Compound; Space group; Method; Remark; ΔEf [eV per atom]; expt.
ordered W0.5Mo0.5N; P-3m1; PW91; doubtful: it includes the strain energy of another functional's geometry; -0.33; -
TiNb; Cmmm; LDA; doubtful: it includes the strain energy of another functional's geometry; 0.03; -
MgCd2ZnSe4; Imm2; GGA-PBEsol; -; -0.73; -
Sn2GeSiO8; P3m1; GGA-PBEsol; -; -1.63; -
In2Mn2N3Cl3; P-6m2; GGA-PBE; -; -0.04; -
W2Ga3; P4/m; GGA-PBEsol; -; 0.22; -
ordered InSe0.625S0.375; P3m1; LDA; doubtful: it includes the strain energy of another functional's geometry; -0.53; -
MoReSe4; P-6m2; rev-vdW-DF2; -; -0.38; -
InBP2; R3m; PET-OMat-S (machine-learned potential); -; 0.14; -
Gd2FeIn8; P4/mmm; PBE+U; -; -0.26; -
IrNiGeSi; Pmc21; MACE-MPA-0 (machine-learned potential); -; -0.42; -
PbSn4Se5; I4/mmm; PW91; doubtful: it includes the strain energy of another functional's geometry; -0.46; -
Ca2ZrHfO6; R3m; MACE-MPA-0 (machine-learned potential); -; -3.37; -
Ti2SiV; P4/mmm; PET-OMat-S (machine-learned potential); -; -0.42; -
HfZr2GeO8; P2/m; rSCAN; doubtful: it includes the strain energy of another functional's geometry; -3.10; -
CSi2O6; C2; GGA-PBEsol; -; -2.22; -
Ta2CN; Pmma; PET-OMAD-S (machine-learned potential); -; -0.94; -
NaAuSe; P4/nmm; GGA-PBE; -; -0.46; -
GeSi3; Fmm2; GGA-PBEsol; -; 0.11; -
Mg2Co3Fe3C2; P-4m2; MACE-MPA-0 (machine-learned potential); -; -0.04; -
Lu2Co3Si5; Ibam; GGA-PBE; -; -0.75; -
GaIn2N3; P3m1; MACE-MPA-0 (machine-learned potential); -; -0.10; -
Bi3GaO6; R3; r²SCAN; doubtful: it includes the strain energy of another functional's geometry; -1.41; -
Ta8N5; Cmmm; optB86b-vdW; doubtful: it includes the strain energy of another functional's geometry; -1.00; -
Co2PdSi6; Immm; GGA-PBE; doubtful: it includes the strain energy of another functional's geometry; -0.37; -
In2Ge4O11; P-1; r2SCAN+D3(BJ); -; -1.68; -
Zr2HfCN2; I4/mmm; SevenNet-l3i5 (machine-learned potential); -; -1.52; -
cubic strontium hafnium oxide; Pm-3m; SevenNet-0 (machine-learned potential); -; -3.40; SrHfO3 (Pnma): formation enthalpy = -426.26 kcal/mol (298 K)
Li4TiS4; I-42m; MACE-MPA-0 (machine-learned potential); -; -1.33; -
Li3SbTe4; P-43m; GGA-PBE; -; -0.49; -
HfTiVN3; P3m1; GGA-PBEsol; -; -1.67; -
SrNi2As2; P4/nmm; GGA-PBEsol; -; -0.70; -